{"compound": "bare Cu(111)", "system": "reaction HfCp(NMe2)3 → Hf(C5H5)(NMe2)2* + NMe2* (HfCp(NMe2)3 = (cyclopentadienyl)tris(dimethylamido)hafnium) at a full inhibitor layer of hexanethiol (bound by HexSH → C6H13S* + ½ H2; 6.1 per nm²), less one molecule per cell,, 1.48 nm² cell, gas at 10 Pa", "method": "transition-state theory on rev-vdW-DF2//r2SCAN+rVV10", "remark": "not checked against measurements; a lower path may exist; a surface atom is drawn up, over an unknown barrier; from a constrained structure, not a true saddle; the final products' energy is unknown; the inhibitors move aside, over an unknown barrier; with estimated vibrations", "log10 of the net rate per site in s⁻¹ at 150 °C, ignoring competing reactions": -93.9, "log10 of the net rate per site in s⁻¹ at 250 °C, ignoring competing reactions": -77.0, "log10 of the net rate per site in s⁻¹ at 350 °C, ignoring competing reactions": -65.5}
{"compound": "P substituting for Al at the (112)[1-10] symmetric tilt grain boundary in θ-CuAl2", "system": "1.21 solute atoms per nm²", "method": "LAK + Landauer transport", "remark": "the same calculation in r2SCAN missed its lab check on pure metals' clean boundaries; may include another fault beside the boundary; a lower structure may exist; may not be converged", "segregation-induced change in GB specific resistance [fΩ m²]": 0.11, "area-normalized resistance [fΩ m²]": 0.723, "1 − T̄ (T̄ = mean electron transmission probability) [%]": 41.3, "Landauer–Büttiker conductance per unit area [×10¹⁵ S/m²]": 0.5717}
{"compound": "SiH4(ads) → SiH3(ads) + H(ads) on Si-terminated PtSi(011) (axes b < a < c)", "method": "rev-vdW-DF2", "r(Si···H) of the scissile bond in the transition structure [angstrom]": 1.69, "magnitude of the imaginary vibrational wavenumber at the saddle point, slab kept rigid [cm^-1]": 330, "net Bader charge of the adsorbate at the transition state [e]": -0.16, "ΔZPE‡ (forward) [eV]": -0.04}
{"compound": "Si(100)(2×1)-H, one H atop each dimer atom", "system": "etch step (*Si)2(*SiH)SiF + HF(g) + NH3(g) → (*Si)2SiF2 + *SiH2 + NH3(g) (HF breaking the Si-Si dimer bond, with NH3 as the proton's relay), 1.18 nm² supercell", "method": "rev-vdW-DF2//r2SCAN+rVV10", "remark": "r2SCAN+rVV10 missed its lab check on barriers; a higher saddle may lie on the way; the saddle covers only a later part of the step", "E_a from the adsorbed state [eV]": 0.49, "transition-state energy vs. reactants at infinite separation [eV]": -0.45}
{"compound": "amorphous In-Zn oxide (In:Zn = 1:2)", "system": "O atom (neighbours Zn at 1.96 Å (which has 4 O), In at 2.07 Å (4 O), In at 2.12 Å (6 O), Zn at 2.49 Å (4 O); 2.58 Å from the defect) at interstitial H (charge -1; as H on metal; nearest metals Zn at 1.7 Å, Zn at 1.8 Å, In at 2.1 Å, Zn at 3.1 Å and Zn at 3.7 Å)", "method": "r2SCAN", "remark": "such values missed their lab check; a learned potential made the glass; usually not the lowest form at this charge", "electric quadrupole coupling constant C_Q of the O-17 nucleus [MHz]": 4.87, "electric field gradient asymmetry parameter": 0.15}
{"compound": "α-cristobalite SiO2(101) with 4.9 single silanols per nm²", "system": "reaction O-H* + GaMe3 → O-GaMe2* + CH4 (first ligand exchange), 1.63 nm² cell", "method": "transition-state theory on rev-vdW-DF2//r2SCAN+rVV10", "remark": "r2SCAN+rVV10 missed its lab check on barriers", "log₁₀ of the first-order rate constant for reaction from the adsorbed state, in s⁻¹, at 300 °C": 8.1, "log₁₀ of the first-order rate constant for reaction from the adsorbed state, in s⁻¹, at 400 °C": 8.8}
{"compound": "zinc blende Si0.5Ge0.5", "system": "(H(i) + C(Si)) complex, an ordered alloy, charge 0, spin 1/2, about C3v symmetry, nucleus: Ge with 1 H at 2.16 Å and 3 Si at 2.35 Å, with the most spin", "method": "HSE06", "site spin magnetisation (Voronoi-cell integration) [electrons]": 0.432, "l = 0 projected spin population in the atom's PAW sphere [electrons]": 0.020, "N_p↑ − N_p↓ in the atom's PAW sphere [electrons]": 0.264, "d contribution to the site's PAW-sphere spin magnetisation [electrons]": -0.001}
{"compound": "single gas-phase pair of neutral As and Kr atoms", "system": "lowest-energy spin-unrestricted solution found", "method": "scalar-relativistic LDA", "remark": "unlike r2SCAN's", "2M_S at R = 0.5 Å": 1}
{"compound": "the gas-phase dissociative electron attachment e⁻ + Si2H5(NiPr2) → SiH3SiHN(CH(CH3)2)2⁻ + H", "system": "parent molecule: (diisopropylamino)disilane", "method": "ωB97M-V//ωB97X-D3(BJ)", "remark": "not checked against measurements", "thermodynamic threshold energy at 0 K [eV]": 2.11}
{"compound": "the gas-phase reaction GaMe2(NHiPr) → GaMe2 + NHiPr", "method": "PBE0-D3(BJ)", "remark": "not checked against measurements", "reaction enthalpy for bond cleavage at 298 K [kJ mol⁻¹]": 350.8, "ΔS of reaction at T = 298 K and p = 1 bar [J/(mol K)]": 189}
{"compound": "gas-phase dissociative ionization e⁻ + ZrCl(OEt) → Zr(OEt) + Cl⁺ + 2 e⁻", "method": "ωB97M-V//ωB97X-D3(BJ)", "remark": "not checked against measurements; a ground state's spin is unsure", "thermodynamic threshold energy at 0 K [eV]": 18.07}
{"compound": "[TiOCl2(H2O)3] = [TiOCl2(OH)(H2O)2]⁻ + H⁺ in aqueous solution", "method": "ωB97M-V/SMD//B3LYP-D4 with 12 explicit outer waters", "remark": "this method missed its lab check; the method's mean absolute error on like measurements is 1.6 log units", "acid ionization constant (pK_a) at 25 °C": 5.2, "ΔG° of reaction at 25 °C [kJ mol⁻¹]": 29.8}